Computed values

At the rev-vdW-DF2 level, the band of the C-H stretch of CH bonded to two C and Hf (10 modes per cell) at the reacting site after the step O-H* + HfCp2Me2 → O-Hf(C5H5)2Me* + CH4 on α-cristobalite SiO2(101) slab bearing 4.9 single silanols (≡Si-OH) per square nanometer of surface (1.6 nm² cell) (remark: the product may have lower forms) shows an average length of the bonds undergoing the stretching vibration of 1.089 angstrom.